| compound | space group | theory | result |
|---|---|---|---|
| NaTa<sub>3</sub>O<sub>7</sub> (sodium tantalum oxide) | No. 119 | r2SCAN+rVV10 | transparency bandwidth above the lowest plasmon energy 1.59 eV; width of the photon-energy interval showing hyperbolic behaviour 1.30 eV; chroma 48; color coordinate L* 64; a* (CIE 1976 L*a*b*) 1; b* 48 |
| hexagonal dipalladium silicide | - | r2SCAN | width of the photon-energy interval showing hyperbolic behaviour 0.00 eV; chroma 5; color coordinate L* 77; a* (CIE 1976 L*a*b*) 0.00; b* -5; minimum ħω_p over polarizations 4.22 eV |
| intermetallic RaAu | No. 221 | isotropic Eliashberg theory in PBEsol | superconducting transition temperature from isotropic Eliashberg theory 0.9 K |
| BeVO2(PO4) | P1 | LDA | crystal density 2.85 g cm⁻³ |
| RuIrO<sub>4</sub> (ruthenium iridium oxide) | No. 65 | r2SCAN | atomic volume 10.5 Å³/atom |
| KRh<sub>2</sub>As<sub>2</sub> (potassium rhodium arsenide) | No. 139 | r2SCAN | magnetic moment 0.00 μB/atom |
| NaB<sub>5</sub>C | No. 139 | GW (G0W0 from r2SCAN) | calculated bandgap 2.28 eV |
| Rb2VOF5 | I4mm | r2SCAN | magnetic moment 0.00 μB/atom |
| intermetallic MgNiZnAl | No. 216 | r2SCAN | crystal density 5.23 g cm⁻³; energy relative to competing phases 249 meV atom⁻¹; cohesive energy (E<sub>coh</sub>) 3.01 eV atom⁻¹; total density of states (TDOS) at E<sub>F</sub> 0.25 per eV per atom |
| LiPbSb<sub>2</sub> (lithium lead antimonide) | No. 164 | r2SCAN | calculated bandgap 0.00 eV |
| MS2-lithium monoboride | - | PBE | crystal density 1.30 g cm⁻³; energy relative to competing phases -15 meV atom⁻¹; cohesive energy (E<sub>coh</sub>) 4.11 eV atom⁻¹; total density of states (TDOS) at E<sub>F</sub> 0.17 per eV per atom |
| intermetallic YPt<sub>2</sub>Al | No. 225 | r2SCAN | ΔE<sub>f</sub> -1.04 eV atom⁻¹ |